Simulation summary

compound & symmetry & case & functional & remark & result & expt. \\
\hline
rhombohedral HgGa4As4Se & R3m & - & r²SCAN+rVV10 & - & density 6.05 g/cm³; energy above competing phases 17 meV/atom; cohesive energy 3.18 eV/atom & - \\
hexagonal Co3Os & P-6m2 & - & DFT (r2SCAN) & - & density 12.94 g/cm³; energy above competing phases 173 meV/atom; cohesive energy 5.40 eV/atom; states at Fermi level 0.62 per eV per atom & - \\
triclinic AgSnF6 & P-1 & - & DFT (r2SCAN) & the magnetic order is undecided & net magnetic moment 0.1 μB/atom & - \\
orthorhombic ZrMnOs & Imma & - & DFT (r2SCAN) & - & net magnetic moment 0.0 μB/atom & - \\
α-NaSbS2 & - & - & DFT (r2SCAN) & - & net magnetic moment 0.0 μB/atom & - \\
orthorhombic Ag3Sb & Pmmn & - & DFT (r2SCAN) & - & shear modulus 19 GPa; Young's modulus 53 GPa & - \\
orthorhombic Li(NH3)BH4 & Pnma & - & r²SCAN+rVV10 & - & net magnetic moment 0.0 μB/atom & - \\
BiSc6S4 & Cmcm & - & DFT (r2SCAN) & - & net magnetic moment 0.0 μB/atom & - \\
monoclinic Cu2ZnIn2S5 & Cm & - & DFT (r2SCAN) & - & shear modulus 28 GPa; Young's modulus 76 GPa & - \\
hexagonal Sb2Si3O9 & P63/m & - & derived from diffusion Monte Carlo on cohesion (with LDA's fixed nodes) and from the RPA on formation and cohesion (on r²SCAN's orbitals) & - & shortfall of the RPA's cohesive energy 0.25 eV per atom & - \\
monoclinic Ni5O4(AsO4)2 & C2/m & - & r²SCAN, by a search for non-collinear orders & - & net moment with spins free to turn 0.00 μB per formula unit & - \\
triclinic LiV(PO4)F & P-1 & - & PBEsol+U+V (each end's U and V by linear response) & - & mean voltage for removing all the Li, by PBEsol+U+V 4.42 V & - \\
rhombohedral MgTi2O4 & R3m & (01-12)-oriented surface & DFT (r2SCAN) & - & surface energy 1.4 J/m2 & - \\
rhombohedral LiMgH3 & R3c & (11-26)-oriented surface & DFT (r2SCAN) & - & surface energy 0.7 J/m2 & - \\
tetragonal K2HgSnTe4 & I-42m & (211)-oriented surface & DFT (r2SCAN) & - & surface energy 0.3 J/m2 & - \\
wolframite NiWO4 & - & - & r²SCAN+U & - & gain of a spin spiral over the lowest collinear order 0.0 meV per magnetic atom; share of a twist's cost that competing couplings take away 5 %; angle from collinear of the spiral's nearest spins that turn 0.00 °; twist of the spin spiral 0 ° per nm & - \\
A15 Ti3Hg & - & (321)-oriented surface & DFT (r2SCAN) & - & surface energy 2.0 J/m2 & - \\
Ruddlesden-Popper SrLa2Al2O7 & I4/mmm & - & DFT (PBEsol) & - & net magnetic moment 0.0 μB/atom & - \\
Ta2Cr2C3 & R-3m & - & DFT (r2SCAN) & - & volume 11 Å³/atom & - \\
LiPbCl3 & R3c & - & r²SCAN+rVV10 & - & density 4.49 g/cm³; energy above competing phases 36 meV/atom; cohesive energy 3.42 eV/atom & - \\
trigonal ordered MoSe0.5S1.5 & P3m1 & - & r²SCAN+rVV10 & - & bulk modulus 56 GPa & - \\
MgNiGe2O6 & C2/c & u: 7.0, double counting: following, bands: r2scan, kelvin: 600 & r²SCAN+DMFT at 600 K with U = 7 eV, paramagnetic & - & paramagnet's gap by DMFT 3.7 eV; paramagnet's largest lasting local moment along one axis by DMFT 1.86 μB; largest instantaneous local moment along one axis by DMFT 1.89 μB & - \\
rhombohedral Ba3Mn2O8 & R-3m & - & DFT (r2SCAN) & - & density 5.34 g/cm³; energy above competing phases -62 meV/atom; cohesive energy 5.28 eV/atom & density 5.25 g/cm³ \\
tetragonal Zr21S8 & I4/m & - & DFT (r2SCAN) & - & formation energy -1.0 eV/atom & - \\